Q: What does HISS+SOC give for cubic RuPd$_3$ (Pm-3m, No. 221)?
A: The volume is 14.5 Å3/atom.